amorphous In-Ga-Zn oxide (In:Ga:Zn = 5:1:6), O atom (bonded to 3 In and 1 Zn; 2.72 Å from the defect) at interstitial H (charge -1; as a hydroxyl; nearest metals Zn at 2.4 Å, Zn at 2.5 Å, In at 2.6 Å, In at 2.6 Å and In at 3.1 Å) by r2SCAN (remark: not checked against measurements; a learned potential made the glass; it may ionize in a larger cell; metals trap two of the electrons, and in HSE06 such forms are almost never as stable as charge +1; includes a lasting rearrangement of the glass; without the cell's charged background, about 0.2 eV higher per unit of positive charge; with the core hole its sign may differ) → initial-state O 1s binding-energy shift (relative to its element's mean in the defect-free film) -0.05 eV, initial-state O 1s binding-energy shift (relative to the same atom without the defect) -0.09 eV
amorphous 4:2:3 indium-gallium-zinc oxide, O atom (of a hydroxyl; neighbours Zn at 2.02 Å (which has 4 O), Zn at 2.05 Å (4 O), In at 2.30 Å (6 O); H at 0.993 Å; 0.99 Å from the defect) at interstitial H (charge +1; as a hydroxyl; nearest metals Zn at 2.3 Å, Zn at 2.4 Å, In at 2.7 Å, In at 2.8 Å and Ga at 2.9 Å) by r2SCAN (remark: not checked against measurements; a learned potential made the glass; the structure isn't a minimum in HSE06; includes a lasting rearrangement of the glass; without the cell's charged background, about 0.2 eV higher per unit of positive charge; with the core hole its sign may differ) → initial-state O 1s binding-energy shift (relative to its element's mean in the defect-free film) 0.85 eV, initial-state O 1s binding-energy shift (relative to the same atom without the defect) 0.82 eV
amorphous InGaZnO4 of low density (4.75 g/cm³), O atom (bonded to 1 In, 1 Ga and 1 Zn; 2.95 Å from the defect) at an O vacancy holding two H (charge 0; as two H on metals; the missing O was bonded to 2 In, 1 Ga and 1 Zn; nearest metals In at 2.0 Å, Ga at 2.3 Å, In at 2.5 Å, Zn at 2.5 Å and Zn at 3.4 Å) by r2SCAN (remark: not checked against measurements; a learned potential made the glass; with the core hole its sign may differ) → initial-state O 1s binding-energy shift (relative to its element's mean in the defect-free film) -0.04 eV, initial-state O 1s binding-energy shift (relative to the same atom without the defect) -0.02 eV
amorphous 3:1:1 indium-gallium-zinc oxide, O atom (bonded to 3 In and 1 Ga; to 2 In and 1 Ga without the defect; 2.88 Å from the defect) at interstitial H (charge -1; as a hydroxyl; nearest metals In at 2.7 Å, In at 2.7 Å, In at 2.9 Å, In at 3.0 Å and Ga at 3.0 Å) by r2SCAN (remark: not checked against measurements; a learned potential made the glass; metals trap two of the electrons, and in HSE06 such forms are almost never as stable as charge +1; without the cell's charged background, about 0.2 eV higher per unit of positive charge; with the core hole its sign may differ) → initial-state O 1s binding-energy shift (relative to its element's mean in the defect-free film) 0.56 eV, initial-state O 1s binding-energy shift (relative to the same atom without the defect) 0.27 eV
amorphous In-Zn oxide (In:Zn = 1:5), O atom (bonded to 1 In and 3 Zn; 2.61 Å from the defect) at interstitial H (charge -1; as H on metal; nearest metals Zn at 1.6 Å, In at 2.1 Å, Zn at 2.6 Å, Zn at 3.2 Å and Zn at 3.2 Å) by r2SCAN (remark: not checked against measurements; a learned potential made the glass; usually not the lowest form at this charge; without the cell's charged background, about 0.2 eV higher per unit of positive charge; with the core hole its sign may differ) → initial-state O 1s binding-energy shift (relative to its element's mean in the defect-free film) 0.01 eV, initial-state O 1s binding-energy shift (relative to the same atom without the defect) -0.29 eV
amorphous ternary oxide containing indium and zinc in a mole ratio of 1 to 3, O atom (bonded to 2 In and 2 Zn; to 2 In and 1 Zn without the defect; 3.36 Å from the defect) at an O vacancy (charge 0; the missing O was bonded to 1 In and 3 Zn; nearest metals Zn at 1.7 Å, In at 1.9 Å, Zn at 2.1 Å, Zn at 2.4 Å and Zn at 3.2 Å) by r2SCAN (remark: not checked against measurements; a learned potential made the glass; it may ionize in a larger cell; with the core hole its sign may differ) → initial-state O 1s binding-energy shift (relative to its element's mean in the defect-free film) -0.28 eV, initial-state O 1s binding-energy shift (relative to the same atom without the defect) -0.04 eV
amorphous 5:1:3 indium-gallium-zinc oxide, O atom (bonded to 2 In and 2 Zn; 3.19 Å from the defect) at an O vacancy holding two H (charge 0; as two H on metals; the missing O was bonded to 3 In and 1 Ga; nearest metals Ga at 1.9 Å, In at 2.3 Å, In at 2.3 Å, In at 2.4 Å and In at 3.5 Å) by r2SCAN (remark: not checked against measurements; a learned potential made the glass; with the core hole its sign may differ) → initial-state O 1s binding-energy shift (relative to its element's mean in the defect-free film) 0.21 eV, initial-state O 1s binding-energy shift (relative to the same atom without the defect) 0.40 eV
amorphous ternary oxide containing indium and gallium in a mole ratio of 2 to 1, O atom (bonded to 1 In and 3 Ga; 3.90 Å from the defect) at an O vacancy (charge 0; the missing O was bonded to 3 In and 1 Ga; nearest metals In at 1.7 Å, In at 2.0 Å, Ga at 2.2 Å, In at 2.7 Å and Ga at 3.3 Å) by r2SCAN (remark: not checked against measurements; a learned potential made the glass; includes a lasting rearrangement of the glass; with the core hole its sign may differ) → initial-state O 1s binding-energy shift (relative to its element's mean in the defect-free film) 0.88 eV, initial-state O 1s binding-energy shift (relative to the same atom without the defect) 0.41 eV
amorphous 2:1:3 indium-gallium-zinc oxide, O atom (bonded to 4 In; 3.05 Å from the defect) at interstitial H (charge -1; as H on metal; nearest metals Zn at 1.6 Å, Zn at 1.7 Å, In at 2.9 Å, In at 3.1 Å and Zn at 3.3 Å) by r2SCAN (remark: not checked against measurements; a learned potential made the glass; usually not the lowest form at this charge; without the cell's charged background, about 0.2 eV higher per unit of positive charge; with the core hole its sign may differ) → initial-state O 1s binding-energy shift (relative to its element's mean in the defect-free film) 0.27 eV, initial-state O 1s binding-energy shift (relative to the same atom without the defect) 0.10 eV
amorphous In-Ga-Zn oxide (In:Ga:Zn = 2:1:1), O atom (bonded to 1 In and 2 Ga; 3.41 Å from the defect) at an O vacancy (charge +2; the missing O was bonded to 1 In, 1 Ga and 2 Zn; nearest metals Zn at 1.9 Å, Ga at 2.0 Å, In at 2.0 Å, Zn at 2.7 Å and Zn at 3.7 Å) by r2SCAN (remark: not checked against measurements; a learned potential made the glass; includes a lasting rearrangement of the glass; without the cell's charged background, about 0.2 eV higher per unit of positive charge; with the core hole its sign may differ) → initial-state O 1s binding-energy shift (relative to its element's mean in the defect-free film) 0.54 eV, initial-state O 1s binding-energy shift (relative to the same atom without the defect) 0.37 eV
amorphous In-Ga-Zn oxide (In:Ga:Zn = 4:1:1), O atom (neighbours In at 2.05 Å (which has 5 O), In at 2.07 Å (5 O), In at 2.14 Å (4 O); 2.44 Å from the defect) at an O vacancy (charge 0; the missing O was bonded to 4 In; nearest metals In at 1.6 Å, In at 2.0 Å, In at 2.2 Å, In at 2.6 Å and Ga at 3.7 Å) by r2SCAN (remark: not checked against measurements; a learned potential made the glass; it may ionize in a larger cell; with the core hole its sign may differ) → initial-state O 1s binding-energy shift (relative to its element's mean in the defect-free film) -0.01 eV, initial-state O 1s binding-energy shift (relative to the same atom without the defect) 0.63 eV
amorphous ternary oxide containing gallium and zinc in a mole ratio of 5 to 1, O atom (bonded to 3 Ga; 3.10 Å from the defect) at interstitial H (charge +1; as a hydroxyl; nearest metals Ga at 2.4 Å, Zn at 2.4 Å, Ga at 2.6 Å, Ga at 3.1 Å and Ga at 3.2 Å) by r2SCAN (remark: not checked against measurements; a learned potential made the glass; without the cell's charged background, about 0.2 eV higher per unit of positive charge; with the core hole its sign may differ) → initial-state O 1s binding-energy shift (relative to its element's mean in the defect-free film) 0.87 eV, initial-state O 1s binding-energy shift (relative to the same atom without the defect) 0.21 eV
amorphous ternary oxide containing gallium and zinc in a mole ratio of 2 to 1, O atom (bonded to 1 Ga and 2 Zn; to 2 Ga and 2 Zn without the defect; 2.51 Å from the defect) at an O vacancy holding one H (charge -1; as H on metal; the missing O was bonded to 2 Ga and 2 Zn; nearest metals Ga at 1.1 Å, Ga at 1.7 Å, Zn at 2.5 Å, Ga at 3.2 Å and Zn at 3.4 Å) by r2SCAN (remark: not checked against measurements; a learned potential made the glass; metals trap two of the electrons, and in HSE06 such forms are almost never as stable as charge +1; includes a lasting rearrangement of the glass; without the cell's charged background, about 0.2 eV higher per unit of positive charge; with the core hole its sign may differ) → initial-state O 1s binding-energy shift (relative to its element's mean in the defect-free film) -0.67 eV, initial-state O 1s binding-energy shift (relative to the same atom without the defect) -0.73 eV
amorphous ternary oxide containing indium and gallium in a mole ratio of 3 to 1, O atom (bonded to 4 In; 3.97 Å from the defect) at interstitial H (charge -1; as a hydroxyl; nearest metals In at 2.6 Å, In at 2.7 Å, In at 2.8 Å, In at 2.9 Å and In at 3.1 Å) by r2SCAN (remark: not checked against measurements; a learned potential made the glass; it may ionize in a larger cell; metals trap two of the electrons, and in HSE06 such forms are almost never as stable as charge +1; without the cell's charged background, about 0.2 eV higher per unit of positive charge; with the core hole its sign may differ) → initial-state O 1s binding-energy shift (relative to its element's mean in the defect-free film) 0.10 eV, initial-state O 1s binding-energy shift (relative to the same atom without the defect) 0.04 eV
amorphous ternary oxide containing indium and gallium in a mole ratio of 1 to 1, O atom (bonded to 3 In and 1 Ga; 3.30 Å from the defect) at interstitial H (charge +1; as a hydroxyl; nearest metals Ga at 2.3 Å, Ga at 2.3 Å, Ga at 2.5 Å, Ga at 2.9 Å and In at 3.2 Å) by r2SCAN (remark: not checked against measurements; a learned potential made the glass; without the cell's charged background, about 0.2 eV higher per unit of positive charge; with the core hole its sign may differ) → initial-state O 1s binding-energy shift (relative to its element's mean in the defect-free film) -0.21 eV, initial-state O 1s binding-energy shift (relative to the same atom without the defect) 0.46 eV
amorphous In-Zn oxide (In:Zn = 1:2), O atom (bonded to 1 In and 3 Zn; 3.22 Å from the defect) at an O vacancy holding one H (charge +1; as H on metal; the missing O was bonded to 1 In and 2 Zn; nearest metals Zn at 1.9 Å, In at 2.0 Å, Zn at 2.0 Å, In at 3.2 Å and Zn at 3.3 Å) by r2SCAN (remark: not checked against measurements; a learned potential made the glass; without the cell's charged background, about 0.2 eV higher per unit of positive charge; with the core hole its sign may differ) → initial-state O 1s binding-energy shift (relative to its element's mean in the defect-free film) 0.42 eV, initial-state O 1s binding-energy shift (relative to the same atom without the defect) 0.11 eV
amorphous 3:1:2 indium-gallium-zinc oxide, O atom (bonded to 2 In and 1 Ga; 3.99 Å from the defect) at interstitial H (charge +1; as a hydroxyl; nearest metals Zn at 2.3 Å, Ga at 2.4 Å, Zn at 2.7 Å, In at 2.8 Å and Ga at 2.9 Å) by r2SCAN (remark: not checked against measurements; a learned potential made the glass; without the cell's charged background, about 0.2 eV higher per unit of positive charge; with the core hole its sign may differ) → initial-state O 1s binding-energy shift (relative to its element's mean in the defect-free film) -0.35 eV, initial-state O 1s binding-energy shift (relative to the same atom without the defect) 0.05 eV
amorphous 1:2:1 indium-gallium-zinc oxide, O atom (neighbours Ga at 1.93 Å (which has 4 O), Ga at 2.02 Å (4 O), Zn at 2.07 Å (5 O), In at 2.30 Å (5 O); 2.9 Å from the defect) at an O vacancy (charge +2; the missing O was bonded to 2 Ga and 1 Zn; nearest metals Zn at 2.2 Å, Ga at 2.3 Å, Ga at 2.6 Å, Zn at 3.3 Å and Zn at 3.5 Å) by r2SCAN (remark: not checked against measurements; a learned potential made the glass; without the cell's charged background, about 0.2 eV higher per unit of positive charge; with the core hole its sign may differ) → initial-state O 1s binding-energy shift (relative to its element's mean in the defect-free film) 0.87 eV, initial-state O 1s binding-energy shift (relative to the same atom without the defect) 1.08 eV
amorphous 2:1:2 indium-gallium-zinc oxide, O atom (bonded to 1 In and 3 Zn; 3.34 Å from the defect) at an O vacancy holding one H (charge +1; as H on metal; the missing O was bonded to 2 In and 2 Zn; nearest metals Zn at 1.8 Å, Zn at 1.9 Å, In at 2.2 Å, In at 2.6 Å and Ga at 3.4 Å) by r2SCAN (remark: not checked against measurements; a learned potential made the glass; without the cell's charged background, about 0.2 eV higher per unit of positive charge; with the core hole its sign may differ) → initial-state O 1s binding-energy shift (relative to its element's mean in the defect-free film) 0.46 eV, initial-state O 1s binding-energy shift (relative to the same atom without the defect) 0.02 eV
amorphous In-Ga-Zn oxide (In:Ga:Zn = 2:2:1), O atom (bonded to 2 In and 1 Ga; 3.59 Å from the defect) at interstitial H (charge +1; as a hydroxyl; nearest metals Ga at 2.4 Å, Zn at 2.6 Å, In at 2.7 Å, Ga at 2.8 Å and In at 2.9 Å) by r2SCAN (remark: not checked against measurements; a learned potential made the glass; without the cell's charged background, about 0.2 eV higher per unit of positive charge; with the core hole its sign may differ) → initial-state O 1s binding-energy shift (relative to its element's mean in the defect-free film) -0.04 eV, initial-state O 1s binding-energy shift (relative to the same atom without the defect) 0.15 eV
amorphous ternary oxide containing gallium and zinc in a mole ratio of 1 to 2, O atom (bonded to 2 Ga and 2 Zn; 3.88 Å from the defect) at an O vacancy (charge +2; the missing O was bonded to 1 Ga and 3 Zn; nearest metals Ga at 2.1 Å, Zn at 2.2 Å, Zn at 2.4 Å, Zn at 3.1 Å and Zn at 3.1 Å) by r2SCAN (remark: not checked against measurements; a learned potential made the glass; without the cell's charged background, about 0.2 eV higher per unit of positive charge; with the core hole its sign may differ) → initial-state O 1s binding-energy shift (relative to its element's mean in the defect-free film) 0.10 eV, initial-state O 1s binding-energy shift (relative to the same atom without the defect) 0.09 eV
amorphous 1:1:4 indium-gallium-zinc oxide, O atom (bonded to 1 In and 3 Zn; 3.95 Å from the defect) at an O vacancy (charge +2; the missing O was bonded to 1 In and 3 Zn; nearest metals Zn at 2.0 Å, Zn at 2.3 Å, In at 2.4 Å, Zn at 2.6 Å and Zn at 3.3 Å) by r2SCAN (remark: not checked against measurements; a learned potential made the glass; without the cell's charged background, about 0.2 eV higher per unit of positive charge; with the core hole its sign may differ) → initial-state O 1s binding-energy shift (relative to its element's mean in the defect-free film) -0.18 eV, initial-state O 1s binding-energy shift (relative to the same atom without the defect) 0.02 eV
amorphous 1:1:2 indium-gallium-zinc oxide, O atom (bonded to 1 Ga and 2 Zn; 2.77 Å from the defect) at an O vacancy (charge 0; the missing O was bonded to 1 In, 1 Ga and 2 Zn; nearest metals Ga at 1.7 Å, Zn at 1.7 Å, In at 1.8 Å, Zn at 2.3 Å and In at 3.4 Å) by r2SCAN (remark: not checked against measurements; a learned potential made the glass; with the core hole its sign may differ) → initial-state O 1s binding-energy shift (relative to its element's mean in the defect-free film) -0.23 eV, initial-state O 1s binding-energy shift (relative to the same atom without the defect) 0.00 eV
amorphous ternary oxide containing indium and zinc in a mole ratio of 1 to 1, O atom (bonded to 1 In and 3 Zn; 3.27 Å from the defect) at an O vacancy holding one H (charge +1; as H on metal; the missing O was bonded to 4 In; nearest metals In at 2.1 Å, In at 2.2 Å, In at 2.2 Å, In at 2.4 Å and Zn at 3.5 Å) by r2SCAN (remark: not checked against measurements; a learned potential made the glass; without the cell's charged background, about 0.2 eV higher per unit of positive charge; with the core hole its sign may differ) → initial-state O 1s binding-energy shift (relative to its element's mean in the defect-free film) -0.01 eV, initial-state O 1s binding-energy shift (relative to the same atom without the defect) -0.01 eV